First-principles data

When a near-interface Si dangling bond with three C back-bonds at SiO$_2$/4H-SiC(1$\bar{1}$00) (0.3 Å into the 4H-SiC from interface 1) is calculated with HSE06 (remark: one site in one model; this method failed its lab check), the vertical charge transition level (charge +1 to 0) above the valence-band maximum of 4H-SiC is 2.38 eV, the relaxation energy after the vertical transition from charge +1 to 0 is 0.81 eV, the vertical charge transition level (charge 0 to +1) above the valence-band maximum of 4H-SiC is 0.64 eV, the relaxation energy after the vertical transition from charge 0 to +1 is 0.93 eV and the mass-weighted distortion ΔQ (+1/0) is 1.9 amu^½ Å.